## beta-BaF₆Zr, (001) plane strained biaxially by +1.5%
hybrid DFT (HSE06) results
calculated band gap: 8.75 eV

## Cd2Zn4Se3Te3 [P3m1]
r2SCAN+rVV10 results
calculated band gap: 0.50 eV

## MgO₆Pt₂Zn [R3]
DFT (r2SCAN) results
calculated band gap: 1.44 eV

## Cd₂OSe [Pnma]
DFT (PBEsol) results
calculated band gap: 0.00 eV